First-principles data

| crystal | case | theory | shortest In-O distance to the leaving ligand in the reactant [Å] | maximum In-O distance to the leaving ligand in the reactant [Å] | total WMBO to the leaving ligand | Bader fragment charge of the leaving ligand before dissociation [e] | electronic bond dissociation energy without fragment relaxation [kJ/mol] |
|---|---|---|---|---|---|---|---|
| gas-phase reaction In(mmp) → In + mmp | mmp: 1-methoxy-2-methyl-2-propoxo | PBE0-D3(BJ) | 2.062 | 2.626 | 0.92 | -0.71 | 387 |